DFT results

Within RPBE, a single Ru adatom at a B step (with a triangular microfacet) of Hf(0001) (remark: the same calculation in r2SCAN+rVV10 missed its lab check on barriers; the adatom is metastable, as it's lower once it enters or rearranges the surface; the program warned about an electronic state) is found to have a step-down diffusion barrier via the hopping mechanism, relative to the upper-edge site of 1.755 eV and a descent saddle-point energy for the exchange mechanism, relative to the upper-edge adsorption site of 0.377 eV.